First-principles data

Task: estimate the r²SCAN result for Sc2Ir3Ga [P-3m1].
Answer: lightness in the CIE L*a*b* color space 77, a* 0.00, CIELAB b* 12 and C* (CIELAB color) 12

Task: estimate the r²SCAN result for TaPd5Al2 [I4/mmm].
Answer: ε″ (interband, 3 eV) 22 and ε″ (interband, 5 eV) 7.3

Task: estimate the r²SCAN result for Y2Ni2Se [R-3m].
Answer: bulk elastic modulus 92 GPa

Task: estimate the r²SCAN result for Ni6In2C [P4/mmm].
Answer: mean atoms-in-molecules (AIM) charge on Ni -0.01 e, mean atoms-in-molecules (AIM) charge on In 0.54 e and mean atoms-in-molecules (AIM) charge on C -1.02 e

Q: What does r²SCAN give for ScHf3Zr2 [P-62m]?
A: The Sc 3d orbital occupancy per atom is 1.8, the normalized first moment of the occupied Sc 3d projected density of states about EF is -1.31 eV, the Hf 5d orbital occupancy per atom is 3.0, the normalized first moment of the occupied Hf 5d projected density of states about EF is -1.49 eV, the Zr 4d orbital occupancy per atom is 3.1 and the normalized first moment of the occupied Zr 4d projected density of states about EF is -1.45 eV.

Task: estimate the r2SCAN+U result for Bi2NiGaO6 [R3].
Answer: C11 247 GPa, C12 131 GPa, C13 70.2 GPa, C33 161 GPa, C44 58.1 GPa and C14 7.0 GPa

Task: estimate the r²SCAN result for Y2AuSe [Cmcm].
Answer: bulk elastic modulus 84 GPa

Task: estimate the r2SCAN+rVV10 result for CsNaSb2 [Pnma].
Answer: formation energy per atom -0.5 eV/atom

Q: What does r²SCAN give for matlockite-type BaClF?
A: The calculated smallest direct gap is 5.95 eV.

Task: estimate the r2SCAN+rVV10 result for MnTaS4 [P2/m].
Answer: ⟨V_Bader⟩(Mn) 9.5 Å³, ⟨V_Bader⟩(Ta) 11.8 Å³ and ⟨V_Bader⟩(S) 24.7 Å³

Task: estimate the r²SCAN result for Y4PdSn3 [Pmm2].
Answer: Pd–Sn nearest-neighbor distance 2.87 Å, Y–Pd nearest-neighbor distance 2.96 Å, NN Sn–Sn separation 3.01 Å and Y–Sn nearest-neighbor distance 3.11 Å

Q: What does r²SCAN give for Sc3ZrIn4 [Pmma]?
A: The formation energy per atom is -0.5 eV/atom.